Computed values

r2SCAN+rVV10 predicts that the reaction PH3(g) → PH2* + H* (dissociative adsorption; PH2 goes to the Ge atom and H to the Sn atom) at the two atoms of one dimer (bare Ge and bare Sn) on 2×1-reconstructed clean Ge(001) (cell cross-section 2.56 nm² parallel to the surface) (remark: this method missed its lab check on barriers) has a surface reaction barrier from the adsorbed reactant, E<sub>act</sub> of 1.10 eV, an E<sub>TS</sub> relative to separated reactants of 0.01 eV and an activation energy of the reverse reaction of 1.21 eV.
DD-r2SCAN gives a platinum atom occupying a hafnium lattice site in ordered Hf<sub>0.5</sub>Zr<sub>0.5</sub>O<sub>2</sub> (space group #7) (spin magnetic moments of 1 and 0 μB in charge states -1 and -2, respectively, metastable in charge state -2) a (-/2-) double acceptor level above the valence band of 3.48 eV and a (-/2-) double acceptor level below the conduction band of 2.85 eV.
G0W0@r2SCAN + r2SCAN relaxation energies predicts that the cobalt interstitial in zincblende silicon carbide (remark: a lower state may be missing; less sure for a partly filled d or f shell; a charge may not be stable; an unsure finite-size correction; not converged with the cell's size; not checked against measurements) has a (3+/2+) triple donor level above the valence band of 0.20 eV.
r2SCAN+rVV10 gives the reaction SiH2(g) → SiH2* (addition to dangling bonds; the Si atom bridges the two sites) at the two atoms of one dimer (bare Si and bare Si) on otherwise hydrogen-covered silicon (001)-(2×1) surface (cell cross-section 2.36 nm² parallel to the surface) a Si–Si interatomic distance in the product geometry, shorter of the two new bonds of 2.32 Å and a d_Si–Si in the final state (FS), longer of two bonds formed of 2.32 Å.
DFT-r2SCAN gives self-diffusion along the symmetric tilt grain boundary of hcp Ti (boundary plane (11-21), tilt axis [1-100]) (remark: this method missed its lab check; not relaxed in its magnetic state) an energy required to form a Ti self-interstitial of 1.95 eV.
r2SCAN on r2SCAN+rVV10 geometries predicts that a C atom (bonded to 3 H and C; one of 2 alike) of intact adsorbed 3-hexyne on clean (100)-oriented TiN surface (areal coverage of 0.86 per square nanometer) (remark: a bond of the surface opens; the hole is probably overscreened in this small cell) has a final-state partial charge on C from Bader analysis, including the charge of the core hole of -1.10 e and a Bader electron gain ΔN of the adsorbate in response to core ionization (overestimates the transferred charge) of 0.55.
TASK predicts that nitrogen vacancy near the Al<sub>2</sub>O<sub>3</sub>/GaN(0001) interface (0.9 Å into the GaN from interface 2 (N-face (000-1) GaN against Al<sub>2</sub>O<sub>3</sub>), site bonded to 1 Al + 3 Ga) (remark: one site in one model; the same calculation in HSE06 missed its lab check) has a U_eff = E(q+1) + E(q−1) − 2E(q) at q = +1 of 2.84 eV and a U_eff = E(q+1) + E(q−1) − 2E(q) at q = 0 of 0.51 eV.
DD-r2SCAN predicts that a complex of an oxygen vacancy and a tin atom occupying a hafnium lattice site in monoclinic hafnium dioxide (space group #14) (3-coordinate O site, mean O–Hf bond length 2.08 Å, spin-only moments 0 μB (charge +2) and 1 μB (charge +1), charge +1 in a higher-lying local minimum) (remark: one charge is never the lowest (negative U); such values missed their lab check) has a vertical transition energy for radiative electron capture, initial charge state +2 of 1.15 eV and a vertical optical transition energy for electron ionization at q = +1 of 4.42 eV.
r2SCAN+rVV10 gives one CO molecule in amorphous Si4O5N2 (at one cell's lowest site, centred 3.04 Å from the nearest atom of the undisturbed glass, closest contact C to O 2.93 Å) (remark: not checked against measurements; a learned potential made the glass; for the intact gas, which may also react with the glass; a lower site may be missing) a gas insertion energy E<sub>ins</sub> (w.r.t. the free gas, negative for binding) of -0.30 eV and a ΔZPE of dissolution of 0.03 eV.
ωB97M-V//ωB97X-D3(BJ) gives the gas-phase electron-impact dissociative ionization InH<sub>2</sub>Cl + e⁻ → Cl⁺ + InH<sub>2</sub> + 2e⁻ (remark: not checked against measurements) a thermodynamic threshold (T = 0 K) of 17.21 eV.
ωB97M(2)//PBE0-D3(BJ) gives the gas-phase reaction Mo(NtBu)2Br2 → Mo(NtBu)2Br + Br a bond dissociation enthalpy at 298 K of 360.7 kJ mol⁻¹.
HSE06-D3//r2SCAN+rVV10 predicts that CF<sub>2</sub> adsorbed on freestanding monolayer h-BN (intact molecule, surface coverage 0.74 nm^-2) (remark: not checked against measurements) has an adsorbate binding energy E<sub>b</sub> (more negative = stronger binding) of -0.13 eV.